Calculated properties

## Fe3Mo [Cmcm, orthorhombic]
DFT (r2SCAN) results
remark: doubtful
density of states within about 0.2 eV of the Fermi level: 0.712 states/eV per atom
spin polarisation near the Fermi level: 30.42 %
largest spin moment on one atom: 2.631 μB

## Cd6La2SiGe [Amm2, orthorhombic]
DFT (PBEsol) results
density of states within about 0.2 eV of the Fermi level: 0.286 states/eV per atom